Calculated properties

PBEsol gives a neutral copper-on-aluminum antisite in tetragonal Y3Cu2Al in P4/mmm (24-atom cell, from the pure elements) a formation enthalpy of 0.70 eV.
PET-MAD-S 1.6 (machine-learned potential) predicts that a neutral arsenic-on-aluminum antisite (site 3 of 6) in rhombohedral GaAl6PAs6 in R3m (42-atom cell, from the pure elements) has a formation enthalpy of 2.60 eV.
BEEF-vdW gives the neutral niobium vacancy (4-fold site) in tetragonal Nb5S2 in I4/mmm (35-atom cell, Nb-rich) (remark: doubtful: it includes the strain energy of another functional's geometry) a formation enthalpy of 1.27 eV.
r2SCAN predicts that a neutral Al-on-Nb antisite in Ti2NbAl9 in I4/mmm (48-atom cell) has an average outward displacement of the defect's nearest neighbors of 0.026 Å and a maximum change in position of a host atom of 0.040 Å.
PBEsol predicts that the (100) surface of YbVO4 in I41/amd (3.5 Å film) (remark: 4f moments left out) has a net magnetic moment μ of 0.00 Bohr magnetons per atom.
PBEsol predicts that tetragonal NbIr5Ga4(110) in P4/mmm (6.2 Å film) has a workfunction of 4.91 eV.
r2SCAN gives tantalum replacing nickel in B2 nickel monoaluminide (1 in 16) an a of 2.894 Å, an average nearest-neighbor distance at the 8-coordinate dopant site of 2.618 Å and a ΔV/V (per-atom volumes) of 3.223 %.
MACE-MPA-0 (machine-learned potential) predicts that Sb substituting for Sn in Ba2Sr3Ga5Sn in P-6m2 (1 in 4) has an energy of substitution of -0.63 eV.
r2SCAN predicts that tetragonal Cs4Rb4TeSe3 in I4mm has an average volume per atom of 49.0 Å3/atom.
LDA predicts that MgAu2Al in I4/mmm (remark: doubtful: it includes the strain energy of another functional's geometry) has an alloy formation enthalpy from the I4/mmm parent compounds Mg3Al and Au3Al of -360.0 meV per atom.
PBEsol predicts that the neutral fluorine self-interstitial in monoclinic CaAgF4 in C2/c (24-atom cell) has a total magnetization of the cell of 1 Bohr magnetons and a largest local magnetic moment (spin contribution) of 0.524 Bohr magnetons.
LDA predicts that cubic MnNi2O4 in Fd-3m (remark: doubtful: it includes the strain energy of another functional's geometry) has a ΔH_f of -1.28 eV/atom.
r2SCAN+SOC gives the (010) surface of IrRhAl4 in C2/m (3.6 Å film) (remark: doubtful) a DOS within ~0.2 eV of E_F of 0.351 states/eV per atom.
LDA gives TaNb2VS10 in Pm (remark: doubtful: it includes the strain energy of another functional's geometry) a ΔH_f of -0.69 eV/atom.
LDA predicts that selenium replacing sulfur in orthorhombic Ti7As2S2 in Imm2 (1 in 6) (remark: doubtful: it includes the strain energy of another functional's geometry) has an energy of substitution of 1.19 eV.
r2SCAN gives a neutral palladium-on-gold antisite in rhombohedral Sc4RhPd2Au in R-3m (32-atom cell) a DOS within ~0.4 eV of E_F of 0.601 states/eV per atom.
HSE06 gives the (100) surface of CaLa4Te5 in I4/mmm (9.0 Å film) a DOS within ~0.2 eV of E_F of 0.520 states/eV per atom.
PBEsol predicts that monoclinic Mg2Cd2Te3S in Cm has a longitudinal wave velocity of the polycrystalline aggregate of 3.625 km s⁻¹, a v_t (polycrystal) of 1.725 km s⁻¹ and a Debye temperature from elastic constants of 184.0 K.
HSE06 gives a (010)-cut slab of Ca3PdCu (about 8 Å thick (on the ordered crystal's own axes), with Sr for the outermost Ca) (remark: doubtful: this k-mesh is coarse for a metal) a workfunction of 2.77 eV.
HISS predicts that the (11-20) surface of Ca2NH in R-3m (14.1 Å film) has a computed direct band gap of 2.236 eV.
HSE03 predicts that cubic Ba2MgSbO6 in Fm-3m has a DOS within ~0.4 eV of E_F of 0.602 states/eV per atom.
LAK gives majindeite (Mg2Mo3O8) (remark: doubtful: it includes the strain energy of another functional's geometry) a ΔH_f of -2.44 eV/atom.
HSE06 gives Sn substituting for In (site 1 of 3) in Pt3In2 in P63/mmc (1 in 16) (remark: doubtful: it includes the strain energy of another functional's geometry) an energy of substitution of 0.11 eV.
r2SCAN gives MgScPd6 in P4/mmm a DOS within ~0.4 eV of E_F of 0.787 states/eV per atom.